Computed values

Crystal & Case & Theory & r(Mg-C) (center to ligand) [Å] & C-Mg-C bond angle [degrees] \\
\hline
gaseous MgPh2 & name: diphenylmagnesium & ωB97X-D3(BJ) & 2.076 & 180 \\